Calculated properties

## Pb2Cl3F (space group C2/m)
r²SCAN+rVV10 results
mean Bader charge (Pb): 1.40 e
mean Bader charge (Cl): -0.66 e
mean Bader charge (F): -0.82 e

## Nb3CS3 (space group P21/m, #11)
r2SCAN results
states at the Fermi level per eV per atom of its element (Nb 4d): 0.55
states at the Fermi level per eV per atom of its element (C 2p): 0.055
states at the Fermi level per eV per atom of its element (S 3p): 0.12

## CaFeZrNbO7 (space group Cc, #9)
r²SCAN+U results
mean Bader basin volume (Ca): 11.7 Å³
mean Bader basin volume (Fe): 8.3 Å³
mean Bader basin volume (Zr): 10.2 Å³
mean Bader basin volume (Nb): 8.8 Å³
mean Bader basin volume (O): 13.4 Å³

## AlNbO4 (space group C2/m, #12)
HSE06 results
calculated least direct gap: 4.70 eV
calculated band gap with spin-orbit coupling: 4.50 eV